Computed values

* Si2H6 on clean hexagonal La2O3(0001), coverage 0.83 × 10¹⁴ cm⁻², molecular state: r²SCAN+rVV10 (remark: at best metastable, as a reacted form is lower in r2SCAN+rVV10) vacuum level shift on adsorption 0.79 eV